Simulation summary

formula & space group & case & theory & remark & ²⁷Al isotropic hyperfine coupling constant [MHz] & ²⁷Al anisotropic hyperfine constant b (A∥ = a + 2b) [MHz] \\
\hline
alpha-Al$_{2}$O$_{3}$ & R-3c, No. 167 & Ir$_{\mathrm{i}}$, charge -2, spin 1/2, about C1 symmetry, nucleus: Al with 4 O at 1.78 to 1.92 Å and 1 Ir at 2.21 Å, 2.21 Å from the atom with the most spin & r2SCAN on HSE06 geometries & a lower, rearranged state exists; the isotropic part lacks core polarization & -13.0 & 0.75 \\